Simulation summary

| Formula | Space group | Case | Functional | Remark | Result |
|---|---|---|---|---|---|
| surface reaction N2H4* + F* ⟶ NH2NH* + HF* on the Ir(211) slab | - | - | r²SCAN+rVV10//rev-vdW-DF2 | the same calculation in rev-vdW-DF2 missed its lab check; the top lies below the separated reactants or products | ΔE‡ from the separately adsorbed reactants 0.40 eV |
| a-TiO2 with a surface OH coverage of 4.1 per nm² | - | reaction Ru(tmm)(CO)3 → Ru(tmm)(CO)2* + CO (Ru(tmm)(CO)3 = tricarbonyl(trimethylenemethane)ruthenium) at a full inhibitor layer of butylphosphonic acid (bound by BuPO3H2 + OH* → PC4H10O3* + H2O; 3.4 per nm²), 1.46 nm² cell, gas at 10 Pa | transition-state theory on HSE06-D3(BJ)//r²SCAN+rVV10 | not checked against measurements; one patch of a glass that a learned potential made; with estimated vibrations | lg(r_net / s⁻¹) per site, competing pathways excluded, T = 150 °C -21.8; lg(r_net / s⁻¹) per site, competing pathways excluded, T = 250 °C -17.8; lg(r_net / s⁻¹) per site, competing pathways excluded, T = 350 °C -15.1 |
| α-Al2O3 | R-3c | substitutional C on the Al site, neutral, 1 unpaired electron, C relaxed off the site, 1e20 defects/cm³ | HSE06 (partly with r²SCAN force constants) + T-matrix and Boltzmann transport | the same calculation in r2SCAN missed its lab check; leaves out scattering by the defect's spin or reorientation | mode-averaged phonon-defect scattering rate at 2 THz with only the interatomic force constants (IFCs) perturbed 0.56 ns⁻¹; mode-averaged phonon-defect scattering rate at 3 THz with only the interatomic force constants (IFCs) perturbed 3.0 ns⁻¹; mode-averaged phonon-defect scattering rate at 4 THz with only the interatomic force constants (IFCs) perturbed 11 ns⁻¹; mode-averaged phonon-defect scattering rate at 6 THz with only the interatomic force constants (IFCs) perturbed 110 ns⁻¹; mode-averaged phonon-defect scattering rate at 8 THz with only the interatomic force constants (IFCs) perturbed 150 ns⁻¹; mode-averaged phonon-defect scattering rate at 12 THz with only the interatomic force constants (IFCs) perturbed 180 ns⁻¹ |
| bare TiN(100) | - | reaction [C2H2N3]* + MoCl5 → Cl* + [C2H2N3]MoCl4* at a full inhibitor layer of 1,2,4-triazole (bound by triazole → C2H2N3* + ½ H2; 5.6 per nm²), 1.78 nm² cell, gas at 10 Pa | transition-state theory on r²SCAN+rVV10 | not checked against measurements; from a constrained structure, not a true saddle; with estimated vibrations | log10 of the forward prefactor in s⁻¹ at 400 °C, with the adsorbed state as the initial state 13.2; log10 of the rate constant from the adsorbed state in s⁻¹ at 400 °C -22.0 |
| polar Pca2₁ phase of Hf0.5Zr0.5O2 with 6.25 cat.% Sc and compensating vacancies on 1.56% of O sites | - | clamped to the polar phase's (111) plane at 0% biaxial strain, in its own lowest orientation, one quasi-random Hf15Zr15Sc2O63 cell | GGA-PBEsol | not checked against measurements | energy relative to the polar o-phase (Pca2_1) film -0.2 meV per formula unit |
| borosilicate glass (BSG) wet-etch step in which aqueous HF2⁻ cleaves the B–O bond of the model cluster [B(OH)3-OSiH3]⁻ | - | 3 further explicit waters, etchant at 1 mol/L, dissociative path | ωB97M-V/C-PCM//B3LYP-D4 | this method missed its lab check; the change with temperature is unreliable; continuum solvation is poor at so high a charge | log10(k_Eyring/s⁻¹) per bond at 80 °C with 1 mol/L etchant 5.6 |
| β-Ga2O3(100) slab in vacuum (4 cation layers, bulk space group C2/m) | - | indexed on a 12.2 × 3.0 × 5.8 Å cell, bare | r²SCAN+rVV10 | not checked against measurements | avg. bond length of surface O (CN = 3) 1.95 Å; average net atomic charge (Bader) of surface oxygen with 3 cation neighbors -1.27 e |
| a-SiC:H (42 at.% H, Si40C44H60) | - | reaction Si-CH3 + HF → Si-F + CH4 of one molecule with one Si-CH3 bond, at one 1.86 Å bond picked as typical, with the attacked Si bonded to 4 C, and the leaving C to 3 H and 1 Si at angles of 107°, 113° and 114° to the bond | r²SCAN+rVV10 | this method missed its lab check on reaction energies; the glass is a bond-switching model | ΔE_rxn (vs. free molecule + empty glass, by-product removed to the gas phase, negative = favourable) -1.64 eV |
| reactant complex (RC) for the ligand-exchange reaction PtF6 + AlH(CH3)2 → PtHF5 + Al(CH3)2F in the gas phase | - | triplet | ωB97X-D3(BJ) | - | aluminum–fluorine distance for the bond that the reaction forms 1.83 Å; Al–F Mayer BO (bond made in the reaction) 0.68 |
| SiO2(101) surface (α-cristobalite) bearing 4.9 OH/nm² as single silanols | - | reaction O-Hf(C5H5)2Cl* + H2O → O-Hf(C5H5)2(OH)* + HCl (co-reactant's ligand exchange; following O-H* + HfCp2Cl2 → O-Hf(C5H5)2Cl* + HCl; the grafted Hf is bonded to one O of the surface), 1.63 nm² cell | transition-state theory on ωB97M-V//r²SCAN+rVV10 | r2SCAN+rVV10 missed its lab check on barriers; a higher saddle may lie on the way; the products lie above the transition state | log10 of the rate constant in s⁻¹ from the adsorbed state at 300 °C 2.8; log10 of the rate constant in s⁻¹ from the adsorbed state at 400 °C 4.2 |
| InGaZnO4 in a low-density amorphous state at 5.53 g/cm³ | - | O atom (bonded to 1 Ga and 3 Zn; 3.51 Å from the defect) at an O vacancy holding one H (charge -1; as H on metal; the missing O was bonded to 1 In, 1 Ga and 1 Zn; nearest metals Ga at 1.8 Å, Zn at 1.9 Å, In at 2.6 Å, Ga at 2.8 Å and Ga at 3.4 Å) | r2SCAN meta-GGA | not checked against measurements; a learned potential made the glass; metals trap two of the electrons, and in HSE06 such forms are almost never as stable as charge +1; without the cell's charged background, about 0.2 eV higher per unit of positive charge; with the core hole its sign may differ | initial-state ΔBE(O 1s) vs. the O mean in the defect-free film 0.44 eV; initial-state ΔBE(O 1s) vs. the same atom without the defect 0.37 eV |
| hcp Ru | P63/mmc | H interstitial, in the lowest form on its migration path | r2SCAN meta-GGA | the same calculation in PBEsol missed its lab check | Ω_rel 2.2 Å3 |
| antipolar orthorhombic (Pbca) HfO2 with Sr on 3.12% of the cation sites and compensating vacancies on 1.56% of the O sites | - | stress-free, one quasi-random Hf31SrO63 cell | r2SCAN meta-GGA | not checked against measurements | energy referenced to the polar Pca21 structure -16.7 meV per formula unit |
| layered hexagonal (held flat) AlN with Sc on 33.3% of the cation sites | - | clamped to the wurtzite phase's (0001) plane at -1% biaxial strain, one quasi-random Al32Sc16N48 cell | HSE06 on r²SCAN+rVV10 geometries | not checked against measurements | energy referenced to the wurtzite film 296.8 meV per formula unit |
| monoclinic HfO2 (P21/c) alloyed with In and Nb at 3.12% and 3.12% of the metal sites, respectively | - | stress-free, one quasi-random Hf30InNbO64 cell | r²SCAN+rVV10 | - | one third of the trace of the static dielectric tensor at fixed strain 17.7; minimum principal value of the static relative permittivity tensor at fixed strain 14.5; intermediate principal static κ at fixed strain 18.5; ε_max^S (static, largest principal value) 20.2 |
| gaseous SnMe2(vinyl)⁺ | - | singlet, cation of: dimethyl(vinyl)tin | ωB97X-D3(BJ) | - | Hirshfeld charge q(Sn) 0.83 e; Hirshfeld group charge of each methyl ligand 0.04 e; vinyl group Hirshfeld charge 0.08 e |
| hexagonal La2O3 | - | substitutional Y on the La site complexed with a La vacancy, in the lowest form on its migration path | GGA-PBEsol | a rival form or path lies close; not checked against measurements | lowest principal value of the force dipole tensor at defect charge q = -3, Fermi level at the top of the valence band (positive when it dilates the crystal) 2.0 eV; intermediate principal value of the elastic dipole tensor (positive = expansive) for charge state -3, Fermi level at the VBM 2.9 eV; P_1 in the -3 charge state for E_F = E_v (elastic dipole principal values ordered P_1 ≥ P_2 ≥ P_3, positive for dilatation of the crystal) 4.1 eV |
| MgF2 | P42/mnm | (001) surface, rutile-type structure, 18.2 Å slab, relaxed in the 1×1 cell, cut between atomic planes 1.52 Å apart, with Mg and F outermost on both sides | r2SCAN meta-GGA | may be a surface state | binding energy of the highest occupied state relative to the vacuum level 8.14 eV |
| otherwise H-covered Si(110) | - | reaction Si2H6(g) → Si2H5* + H* (dissociative adsorption) at two top atoms that surface each other across a trough (bare Si and bare Si), 1.25 nm² cell | transition-state theory on RPBE//r²SCAN+rVV10 | r2SCAN+rVV10 missed its lab check on barriers; a barrierless path may exist | log rate (base 10, s⁻¹ per free site) with the gas at 1 Torr as the initial state, at 400 °C -0.9; log rate (base 10, s⁻¹ per free site) with the gas at 1 Torr as the initial state, at 600 °C 0.0; log rate (base 10, s⁻¹ per free site) with the gas at 1 Torr as the initial state, at 800 °C 0.6; log rate (base 10, s⁻¹ per free site) with the gas at 1 Torr as the initial state, at 1000 °C 1.0 |
| amorphous indium gallium zinc oxide with an atomic ratio of In:Ga:Zn = 5:1:6 | - | O atom (bonded to 2 In and 1 Zn; 3.10 Å from the defect) at an O vacancy holding one H (charge +1; as H on metal; the missing O was bonded to 1 In, 1 Ga and 2 Zn; nearest metals Ga at 1.8 Å, Zn at 2.0 Å, In at 2.1 Å, Zn at 2.7 Å and Zn at 3.0 Å) | r2SCAN meta-GGA | such values missed their lab check; a learned potential made the glass | C_Q (e²qQ/h) of ¹⁷O 4.72 MHz; electric field gradient asymmetry parameter 0.27 |
| bulk ZrF4 | C2/c | etch reaction ZrF4(s) + Hhfac(g) → ZrF3(hfac)(g) + HF(g) | r²SCAN+rVV10 | - | overall ΔE per removed atom 2.51 eV |
| the gas-phase ligand exchange SiH2Cl2 + SiH2I2 → SiHCl2I + SiH3I | - | - | PBE0-D3(BJ)//ωB97X-D3(BJ) | not checked against measurements | activation enthalpy at 298 K relative to the separated reactants on the singlet surface 152.6 kJ mol⁻¹ |
| baddeleyite-type HfO2 | - | Mn interstitial, in the growth that favours it most, with chemical potentials relative to the elements of 0 eV for Mn | r²SCAN with HSE06 band edges | a lower state may be missing; not checked against measurements | E_form (E_F at midgap) 1.25 eV |
| a Ge dangling bond (backed by three Ge) near the interface of GeO2 on Ge(001) | - | 1.5 Å into the Ge from interface 2, total charge 0, reaction: Ge-H → H in one of that atom's back bonds | RPBE + transition-state theory with a kT/h prefactor | one path at one site in one model; not checked against measurements | log10(k_f/s⁻¹) with zero-point energy correction at 125 °C 2.5; log10(k_f/s⁻¹) with zero-point energy correction at 400 °C 7.0; log10 of the reverse-reaction rate per second with zero-point vibrational energy correction, 125 °C 9.1; log10 of the reverse-reaction rate per second with zero-point vibrational energy correction, 400 °C 10.9 |
| gaseous MnCl(CO)2 | - | name: dicarbonylchloromanganese | binary-encounter-Bethe (BEB) theory on Hartree-Fock orbitals with an ωB97M-V threshold | not checked against measurements; Hartree-Fock's electronic state may differ from DFT's | Maxwellian electron-impact ionization rate coefficient at T_e = 2 eV 4e-16 m³/s; Maxwellian electron-impact ionization rate coefficient at T_e = 3 eV 2.5e-15 m³/s; Maxwellian electron-impact ionization rate coefficient at T_e = 5 eV 1.4e-14 m³/s; Maxwellian electron-impact ionization rate coefficient at T_e = 10 eV 7.1e-14 m³/s |
| the aqueous equilibrium [WO2(C2H4NO2)(OH)(H2O)] + C2H5NO2 ⇌ [WO2(C2H4NO2)(C2H5NO2)(OH)] + H2O | - | ligand, in any protonation state: glycinate | r²SCAN-D4/SMD//B3LYP-D4 with no outer waters | not checked against measurements, and ωB97M-V/SMD's mean absolute error on binding constants is 8.1 log units | log K at 25 °C 2.7 |
| sp²-bonded amorphous BN | - | reaction B-N + HF → B-F + H-N of one molecule with one B-N bond, at the bond with the lowest transition state found | rev-vdW-DF2 on r²SCAN+rVV10 geometries | barely checked against measurements; the glass is a bond-switching model; probably about 0.2 eV too low, to judge by coupled cluster on molecules; the molecule may have easier ways to react | reaction barrier measured from the molecule's most stable state beside the bond 0.02 eV |
| shorted BaTiO3-based FeCAP (P4mm phase, (001) orientation) with Al(001) electrodes | - | 17 cation planes thick, ending in TiO2, fcc Al strained to fit the film, abrupt single-domain model | TASK on r²SCAN+rVV10 geometries | the same calculation in HSE06 missed its lab check; carriers spilled into the film in r2SCAN+rVV10, so barriers and fields reflect a pinned band edge, not the interface | n-type Schottky barrier with polarisation pointing away from the interface -0.19 eV; n-type Schottky barrier with polarisation pointing towards the interface -0.19 eV; hole injection barrier at the electrode from which the polarization points away 2.80 eV; p-type SBH (polarization into the interface) 2.80 eV |
| bond scission in adsorbed NHNH to give 2 NH* on W(110) | - | - | rev-vdW-DF2 | not checked against measurements | reaction energy at infinite separation of the adsorbed species -2.57 eV |
| polar orthorhombic Hf0.5Zr0.5O2 (space group Pca2₁) | - | (001) film at +1% biaxial strain, one quasi-random Hf16Zr16O64 cell, single domain, axis 1 the long one and 3 along the polarization as counted from fluorite | DFT-LDA | not checked against measurements | C44 90 GPa; C55 92 GPa; C66 129 GPa |
| loss of one H atom from adsorbed CH2OH to the Mo(321) surface, leaving CHOH* and H* | - | - | harmonic transition-state theory on rev-vdW-DF2 | this method missed its lab check on barriers | log10 of the rate constant of the forward reaction in s⁻¹ at 200 °C 6.3; log10 of the rate constant of the forward reaction in s⁻¹ at 300 °C 7.4; log10 of the rate constant of the forward reaction in s⁻¹ at 400 °C 8.1; log10 of the reverse rate constant in s⁻¹ at 300 °C, per site at unit coverages 5.5 |
| O vacancy in the interface region of SiO2 on Si(001), model 3 | - | 5.6 Å into the amorphous SiO2 from interface 1, at a site bonded to 2 Si | HSE06 hybrid DFT | one site in one model; not converged with the cell's size; this method missed its lab check | U_eff (q = +1) -1.76 eV |